DFT results

r²SCAN+rVV10 run on ordered Mg0.5Zn0.5S0.75Te0.25 (#160), biaxially strained by +1.5% in the (0001) plane, cell otherwise fixed finished: calculated smallest direct gap = 0.761 eV
hybrid DFT (HSE06) run on GeSb4Se7 (#164), applied [1-100]–[0001] shear of +3% finished: calculated smallest direct gap = 0.365 eV